At the HSE06 level, Sr4Pt2Pd in R-3m shows an elastic modulus C33 of 59.94 GPa, an elastic modulus C44 of 25.65 GPa, a highest Γ-point phonon frequency of the simulation cell of 138.1 cm^-1, a polycrystalline Poisson's ratio ν (Hill average) of 0.292, a vL (polycrystal) of 3.111 km/s and a transverse elastic wave velocity in the polycrystal of 1.685 km/s. According to rVV10, ZrPtS3Te in P3m1 has an elastic modulus C33 of 38.73 GPa, an elastic modulus C44 of 12.57 GPa and a polycrystalline Poisson's ratio ν (Hill average) of 0.257.